compound	space group	case	theory	remark	result
potassium scandium titanium oxide KScTi2O6	R-3	-	PBE0, of the electrons alone, at long wavelengths	-	optical anisotropy Δn 0.468; refractive index 1.817
TiSeS	R3m	no spin	r²SCAN+rVV10	-	ρ 4.25 g/cm³; cohesive energy 4.96 eV per atom
scandium tin sulfide Sc2SnS5	C2/m	-	r²SCAN	-	ρ 3.33 g/cm³; E_hull (compound itself excluded from the hull) 47 meV/atom
Rb3Cd7TlIn3Sb13	R3m	-	r²SCAN+rVV10	-	ρ 5.95 g/cm³; E_hull (compound itself excluded from the hull) 12 meV/atom; cohesive energy 2.41 eV per atom
Na2Ga2SiP4	P-421m	-	r²SCAN	-	shear elastic modulus 43 GPa; tensile modulus 105 GPa
magnesium platinum silicide MgPtSi	Pnma	-	r²SCAN	-	shear elastic modulus 37 GPa; tensile modulus 102 GPa
SrPb2	Pnma	-	r²SCAN	-	shear elastic modulus 12 GPa; tensile modulus 31 GPa
calcium lutetium indium telluride Ca2LuInTe4	Cmmm	-	r²SCAN	with spin-orbit coupling	E_hull (compound itself excluded from the hull) 31 meV/atom
Ru2GeSi	P21	-	r²SCAN	-	E_f -0.4 eV per atom
GeSi8As7(101)	P2/m	-	r²SCAN	-	E_vac − EF 5.1 eV
lanthanum niobium oxide LaNb7O19	P321	-	r²SCAN	-	net magnetic moment μ 0.0 μB per atom
cesium copper oxide CsCuO	Cmcm	-	r²SCAN+U	-	net magnetic moment μ 0.0 μB per atom
Cs2CdGeTe4	Fddd	-	r²SCAN+rVV10	-	mean atomic volume 41 Å^3/atom
calcium ruthenium oxide Ca2Ru2O7	Fd-3m	-	r²SCAN	-	largest atomic magnetic moment 1.37 μB; magnetisation μ0M 0.00 T; energy change from FM to the most stable non-FM ordering -134 meV per magnetic atom
half-Heusler HfIrBi(100)	-	-	r²SCAN+rVV10	-	E_vac − EF 3.8 eV
yttrium copper silicide YCuSi2	Cmcm	(150) facet	r²SCAN+rVV10	-	E_surf 1.3 J m⁻²